cobalt silicide (CoSi$_2$) (Fm$\bar{3}$m), (111) cleavage through a layer of substitutional P on Si sites, fluorite-type structure, 2.05 P per nm² or 1 per 4 primitive cells of the plane, neutral cell, cut between atomic planes 1.53 Å apart, with Si outermost on both sides | r²SCAN | tensile stress across the cleavage plane when rigidly opened by 2.2 Å: 1.78 GPa
hexagonal GaN, (Ca$_{Ga}$ + Ca$_{Ga}$) complex, charge -1, spin 1/2, about Cs symmetry, nucleus: N with 2 Ga at 1.91 Å and 2 Ca at 2.24 to 2.29 Å, with the most spin | HSE | ¹⁴N isotropic hyperfine coupling constant: 22.4 MHz | ¹⁴N dipolar HFCC A$_{dip}$ (A∥ = A$_{iso}$ + 2A_dip): 37.4 MHz | C$_Q$(¹⁴N): 5.27 MHz | asymmetry parameter η: 0.64 | spin density integrated over the atom's Voronoi cell: 0.821 electrons | local s-channel spin population (PAW-sphere projection): 0.018 electrons
SiO2 on GaN(1-100), Si atom (bonded to 3 O at 1.57 to 1.85 Å and 1 N at 1.79 Å; 2.2 Å from the defect's centre; 0.7 Å into the amorphous SiO2 from the interface) at an O vacancy (charge +2; 1.4 Å into the amorphous SiO2 from the interface) in a stack | PBEsol ΔSCF on HSE06 geometries (remark: atoms' shifts narrowly missed their lab check; one small model of the interface; the frozen core made Si's shifts 12% too large in test molecules) | core-hole relaxation contribution to the Si 2p chemical shift vs. the defect-free a-SiO$_2$ interior average: -0.85 eV
gaseous Mo(NH2)Cl3 | ωB97X-D3(BJ) | total dipole moment: 3.62 D